optB88-vdW//rev-vdW-DF2 predicts that Ti(CH3CH(CH3)O)2 adsorbed on Si/Ti-terminated Ti5Si3(0001) (remark: the same calculation in rev-vdW-DF2 missed its lab check; the program warned about an electronic state) has a formation energy (against Ti(s), CH4(g), H2O(g) and H2(g)) of -0.66 eV. PBE0-D3(BJ)//ωB97X-D3(BJ) predicts that the ionizing electron–Ta(SiH₃)F₄ collision producing TaF₄ + SiH₃⁺ + 2e in the gas phase (remark: not checked against measurements) has a thermochemical threshold energy at 0 K of 10.50 eV. transition-state theory on optB88-vdW//r2SCAN+rVV10 (no better than guessing on published processes) gives the initial uptake of tetrakis(ethylmethylamido)hafnium after the inhibitor aniline (100 Pa; a layer with a one-molecule gap in each cell wherever it stays) on clean W(110) compared with amorphous SiO₂ with an OH density of 4.1 nm⁻² (partial pressure of the precursor: 10 Pa) (remark: r2SCAN+rVV10 missed its lab check on sticking probabilities; first steps on ideal surfaces, not a film's selectivity; one patch of a glass that a learned potential made; the slab has a lower form; this approach missed its lab check on selectivity; uptake on SiO2 may be too high; uptake on W(110) may be too high) a log10 of the uptake rate on W(110) over that on SiO2 (150 °C) of 0.0, a log10 of the uptake rate on W(110) over that on SiO2 (250 °C) of 0.0 and a log10 of the uptake rate on W(110) over that on SiO2 (350 °C) of -0.3. PBE0-D3(BJ) on r2SCAN+rVV10 geometries predicts that the reaction Al-N + H2O → Al-OH + H-N of one molecule with one Al-N bond in amorphous Al3O3N (mean over 2 typical bonds) (remark: barely checked against measurements; a learned potential made the glass; probably about 0.2 eV too low, to judge by coupled cluster on molecules; the search is unsure in glasses with a metal; many such bonds gave no path; the molecule may have easier ways to react; at some sites the attacked bond doesn't fully break; at some sites a higher saddle may lie on the way) has a transition-state energy (relative to the free gas and the empty glass) of 1.66 eV. r2SCAN predicts that the fcc Cu(111) / 1 atomic plane of hcp Ti(0001) / fcc Cu(111) junction (stack listed bottom to top, 4:3:4 surface unit cells, maximum strain 0.4%, twist between close-packed rows of successive crystals 30° then 30°, leads twinned) (remark: an idealized interface; a layer is distorted or partly rebuilt) has an interlayer spacing (between the Ti and the upper Cu) of 1.79 Å and a shortest Ti-Cu distance (between the Ti and the upper Cu) of 2.64 Å. PBEsol (partly with r2SCAN force constants) + T-matrix predicts that Ru on Ga's site in wurtzite GaN (P63mc) (charge +1) (remark: not checked against measurements; the defect's scattering is probably a little low; a weak resonance can come from the cell's size; from a small supercell, whose images affect the defect strongly) has a resonant phonon-scattering frequency of 3.1 THz. ωB97X-D3(BJ) predicts that gaseous MoCp(NO)⁻ (quartet, anion of: (cyclopentadienyl)(nitrosyl)molybdenum) has a Hirshfeld charge on the Mo atom of 0.14 e, a Hirshfeld charge on the cyclopentadienyl ligand of -0.49 e, a Hirshfeld charge on the nitrosyl ligand of -0.66 e, a Hirshfeld spin population on the Mo atom of 2.90, a Hirshfeld spin population on the cyclopentadienyl ligand of 0.33 and a Hirshfeld spin population on the nitrosyl ligand of -0.22. r2SCAN predicts that an In atom (bonded to 6 O; 2.60 Å from the defect) at interstitial H (charge +1; as a hydroxyl; nearest metals In at 2.6 Å, Ga at 2.6 Å, In at 2.7 Å, Ga at 2.7 Å and Ga at 3.0 Å) in amorphous mixed oxide of indium, gallium and zinc in the atomic proportions 2:2:1 (remark: such values missed their lab check, which had only other elements; a learned potential made the glass) has a quadrupole coupling C_Q of ¹¹⁵In of 337 MHz and a field-gradient asymmetry η of 0.66. rev-vdW-DF2 predicts that an adlayer of SiF on Co/Si-terminated CoSi2(110) (1.21 nm² cell) (remark: not checked against measurements; at best metastable in rev-vdW-DF2) has a mean formation energy per adsorbate (12.4 per nm², against HF(g), SiH4(g) and H2(g)) of -1.48 eV. rev-vdW-DF2//r2SCAN+rVV10 gives the removal of one surface atom as GaCl3(g) on rearranged form of bare β-Ga2O3(010), after replacing 2.9 O per nm² by 2 Cl each (1.37 nm² cell) (remark: not checked against measurements; a rebuilt layer, which a real surface needn't reach; an upper bound) a removal energy (at the easiest site found, with any ligands taken from the surface) of 3.07 eV. r2SCAN gives the (Vac(O) + Hᵢ) complex in hafnon (hafnium(IV) silicate) (charge -3, C1 symmetry, atom: the defect's H, with 1 Si, 2 Hf and 1 O as neighbours) an on-site force constant (stiffest axis, with all other atoms held) of 10.6 eV/Å², an on-site force constant (middle axis, with all other atoms held) of 6.23 eV/Å², an on-site force constant (softest axis, with all other atoms held) of 1.37 eV/Å² and a harmonic zero-point energy with H less that with D of 65 meV. r2SCAN+rVV10 predicts that the reaction [C5H7O2]* + HfCpCl3 → Cl* + [C5H7O2]Hf(C5H5)Cl2 (HfCpCl3 = trichloro(cyclopentadienyl)hafnium) at a full inhibitor layer of acetylacetone (enol) (bound by Hacac + NH2* → C5H7O2* + NH3; 3.4 per nm²), less one molecule per cell, on a-Si₃N₄ surface bearing 4.3 NH₂ groups and 4.3 NH groups per nm² (1.16 nm² surface unit cell) (remark: one patch of a glass that a learned potential made; the slab has a lower form) has a Bader charge of the reacting Si atom at the transition state of 3.20 e, a Bader charge of the reacting O atom at the transition state of -1.36 e, a Bader charge of the reacting Hf atom at the transition state of 2.41 e and a Bader charge of the reacting Cl atom at the transition state of -0.73 e. PBEsol gives perovskite-type GdScO₃ (Pnma phase, no external stress, a ≤ b ≤ c in pseudocubic notation) a lattice constant a of 3.940 Å, a lattice constant b of 3.940 Å, a lattice constant c of 3.942 Å and a volume per formula unit of 61.12 Å³. RPBE predicts that a single Ta adatom on bare NiSi(010), in the setting Pnma, whose b is the shortest axis (including any reaction with the surface) (remark: the same calculation in r2SCAN+rVV10 missed its lab check; may include a change of the surface itself; it reacts with the surface, and a lower structure may well be missing; the thin slab distorts; the surface is metastable, as it has a lower form) has a binding energy against the free atom (positive if bound) of 6.97 eV. PBEsol gives diffusion of interstitial B in indium gallium zinc oxide (P2/m) (with its cations ordered, path: the lowest for long-range travel along one line, charge +3) (remark: a rival form or path lies close; not checked against measurements) a lowest principal value of the saddle's elastic dipole less the ground state's orientation average (positive if it expands the crystal) of -0.9 eV, a middle principal value of the saddle's elastic dipole less the ground state's orientation average (positive if it expands the crystal) of 3.7 eV and a highest principal value of the saddle's elastic dipole less the ground state's orientation average (positive if it expands the crystal) of 5.3 eV. r2SCAN with HSE06 band edges gives the point defect Pᵢ in B-diniobium pentoxide (under the most favourable growth conditions for the dopant, Δμ_P = -1 eV relative to the elemental phase) (remark: a lower state may be missing; an unsure finite-size correction; not checked against measurements) a formation energy with Fermi level at valence band top (charge +5) of -13.40 eV and a formation energy with Fermi level in mid gap of -3.25 eV. RPBE//r2SCAN+rVV10 gives the etch step (*O)2Si(OH)2 + HF(g) + HF(g) → (*O)SiF(OH)2 + *OH + HF(g) (HF breaking the Si-O back bond, with a second HF as the proton's relay) on α-quartz SiO2(0001) with 9.7 geminal silanols per nm² (1.44 nm² cell) (remark: r2SCAN+rVV10 missed its lab check on barriers; a higher saddle may lie on the way; a lower path may exist; the saddle covers only a later part of the step; the saddle covers only part of the step) a reverse barrier (from the adsorbed products) of 0.51 eV. r2SCAN on r2SCAN+rVV10 geometries gives a surface Ru atom (bonded to 9 Ru, and to C of the adsorbate; 1.1 Å below the adsorbate-free surface's top heavy atom) beside reacted W(CO)6 (split into C5O5W (on Ru) and CO (on Ru)) on (0001) face of ruthenium with 25% of its hcp hollows filled by oxygen in a 2×2 superstructure (at a coverage of 0.99/nm²) (remark: other products may be lower) a Bader charge of Ru (ground state) of 0.10 e and a Bader charge of Ru (with the core hole, counting its charge) of -0.21 e. HISS predicts that an O vacancy near the o-Hf₀.₅Zr₀.₅O₂(100)/a-SiO₂ interface (in orthorhombic Hf₀.₅Zr₀.₅O₂, 5.7 Å from interface 2, at a mixed 2Hf/1Zr coordinated site) (remark: one site in one model; the same calculation in HSE06 missed its lab check) has an effective correlation energy U (charge -1) of -0.09 eV. ωB97M-V//r2SCAN+rVV10 predicts that the reaction Li* + F* + SiCl4(g) → LiCl* + SiFCl3(g) at a top Li atom (originally bonded to 5 F) on LiF surface with (100) orientation (surface unit cell of 1.18 nm²) (remark: not checked against measurements) has a reaction energy of the ligand's uptake of -0.27 eV. LDA gives a rutile TiO₂ supercell (8 formula units) containing 1 oxygen vacancy and 2 Sc substituting for Ti (lowest-energy config. found, (110) film strained to match SnO₂, s.g. Cm, ideal rutile axes a ≤ b) (remark: not checked against measurements; for one orientation of the dopants) a lattice constant a of 4.560 Å, a lattice constant b of 4.619 Å, a lattice constant c of 3.194 Å and a volume per formula unit of 33.63 Å³. transition-state theory on r2SCAN+rVV10 predicts that the reaction Mo(PhEt)2 → C16H19Mo* + H* (by C-H scission, on the surface's metal atoms; Mo(PhEt)2 = bis(ethylbenzene)molybdenum) at a full inhibitor layer of butanal (bound by butanal → C4H7O* + ½ H2; 5.6 per nm²), less one molecule per cell, on bare TiN(100) slab (supercell area 1.78 nm², p_gas = 10 Pa) (remark: not checked against measurements; from a constrained structure, not a true saddle; with estimated vibrations) has a log10 of the prefactor of the reaction from the adsorbed state in s⁻¹ (250 °C) of 12.8 and a log10 of the rate constant of the reaction from the adsorbed state in s⁻¹ (250 °C) of -9.6. PBEsol predicts that the point defect W(Ag) in fcc metallic silver has a local moment on the solute of 1.0 μB and a change in the total moment from the defect of 1.5 μB. r2SCAN on r2SCAN+rVV10 geometries predicts that reacted CO (inserted into a surface Ge-Si bond) on Si₀.₅Ge₀.₅(100)(2×1) surface with one hydrogen atom bonded to each end of every dimer (at a coverage of 0.82/nm²) (remark: one random arrangement of the alloy; other products may be lower) has a shift of the vacuum level by the adsorbate (relative to the adsorbate-free surface) of 0.41 eV.